Calculated properties

Crystal	Symmetry	experiment	Method	Result
KBeMnF6	C2/c	-	r2SCAN	density 2.92 g/cm³; cohesive energy 4.58 eV/atom
Na2MgSi5O12	C2	-	r2SCAN	density 3.32 g/cm³; energy above competing phases 31 meV/atom; cohesive energy 5.93 eV/atom
NaB3O5	P2_1	(Na2O)0.25(B2O3)0.75 (alloy, amorphous): density 2.266 g/cm³ (annealed glass, batch composition, Archimedes in kerosene)	PBE	density 2.26 g/cm³; cohesive energy 6.30 eV/atom
Li10Be2O7	C2	-	PBE	density 1.98 g/cm³; cohesive energy 4.37 eV/atom
Cs3CrF5	P4/mmm	-	r2SCAN+U	density 3.95 g/cm³; energy above competing phases 153 meV/atom
K2Ba(O2)2	Ibam	-	r2SCAN	density 3.65 g/cm³; energy above competing phases 43 meV/atom; cohesive energy 3.68 eV/atom
YTa2C2	R-3m	-	PBE	density 10.75 g/cm³; energy above competing phases 62 meV/atom; cohesive energy 7.71 eV/atom; states at Fermi level 0.39 per eV per atom
Rb2CoF6	Fm-3m	-	r2SCAN+U	density 3.82 g/cm³; energy above competing phases -81 meV/atom
Y2Th2O7	R-3m	-	r2SCAN	density 8.03 g/cm³; energy above competing phases 71 meV/atom; cohesive energy 7.61 eV/atom
NaFeAs	P4/nmm	-	r2SCAN	density 4.51 g/cm³; energy above competing phases -67 meV/atom; cohesive energy 3.28 eV/atom
Tc2NCl5	Cmcm	-	r2SCAN	density 3.64 g/cm³; energy above competing phases -9 meV/atom; cohesive energy 3.78 eV/atom; states at Fermi level 0.45 per eV per atom
Na2CrO3	C2/m	-	r2SCAN+U	density 3.86 g/cm³